Calculated properties

CoAgTe$_{4}$ [#10]
functional: PBEsol
formation energy: -0.12 eV per atom

Ti$_{6}$Hf$_{2}$NbIn$_{3}$ [#65]
functional: r2SCAN+D3(BJ)
formation energy: -0.14 eV per atom

TaNbCo6Al4 [I4/mmm]
functional: r2SCAN
formation energy: -0.38 eV per atom

ZrSi3Ge4 [R3m]
functional: LDA
remark: doubtful: it includes the strain energy of another functional's geometry
formation energy: 0.15 eV per atom

KBaBO$_{3}$ [#12]
functional: HSE06
formation energy: -2.54 eV per atom

ZrV$_{2}$S$_{3}$Se$_{3}$ [#156]
functional: r2SCAN+D3(BJ)
formation energy: -1.12 eV per atom

wurtzite-derived β-CuGaO$_{2}$
functional: MACE-MPA-0 (machine-learned potential)
formation energy: -1.32 eV per atom

TaGe$_{2}$ [#70]
functional: HSE06
formation energy: -0.23 eV per atom

Fe$_{2}$C [#140]
functional: r2SCAN+rVV10
formation energy: 0.41 eV per atom
observed: Fe2C (phase not stated): formation enthalpy = 4.93 kcal/mol (298 K)

Sc7In [Fm-3m]
functional: PET-OMAD-S (machine-learned potential)
formation energy: -0.09 eV per atom

Li$_{2}$Al$_{2}$SeTe$_{3}$ [#156]
functional: rVV10
formation energy: -0.16 eV per atom

Mg$_{2}$Zn$_{3}$S$_{5}$ [#139]
functional: MACE-MPA-0 (machine-learned potential)
formation energy: -0.87 eV per atom